{"compound": "Au2CaSrBa", "space_group": "C2/m, monoclinic", "method": "DFT (r2SCAN)", "average Bader volume of Ba [Å³]": 36.3, "average Bader volume of Sr [Å³]": 29.2, "average Bader volume of Ca [Å³]": 17.2, "average Bader volume of Au [Å³]": 48.2}
{"compound": "ZnS", "space_group": "P3m1, trigonal", "method": "DFT (r2SCAN)", "average Bader volume of Zn [Å³]": 13.1, "average Bader volume of S [Å³]": 26.0}
{"compound": "Cu4Bi4Se9", "space_group": "Pnma, orthorhombic", "method": "DFT (r2SCAN)", "average Bader volume of Bi [Å³]": 25.1, "average Bader volume of Cu [Å³]": 14.3, "average Bader volume of Se [Å³]": 28.6}
{"compound": "ZrPbO3", "space_group": "Imma, orthorhombic", "method": "DFT (r2SCAN)", "average Bader volume of Pb [Å³]": 20.3, "average Bader volume of Zr [Å³]": 9.9, "average Bader volume of O [Å³]": 13.5}